First-principles data

low-density non-crystalline InGaZnO4 (mass density 5.24 g/cm³), O atom (of a hydroxyl; neighbours Zn at 1.99 Å (which has 4 O), In at 2.19 Å (4 O); H at 0.968 Å; 0.97 Å from the defect) at interstitial H (charge -1; as a hydroxyl; nearest metals In at 2.6 Å, Zn at 2.6 Å, Ga at 3.0 Å, Ga at 3.0 Å and Ga at 3.1 Å) by r²SCAN ΔSCF (remark: a learned potential made the glass; metals trap two of the electrons, and in HSE06 such forms are almost never as stable as charge +1; without the cell's charged background, about 0.2 eV higher per unit of positive charge) => O 1s core-level shift (CLS) from the mean O binding energy in the pristine film 0.71 eV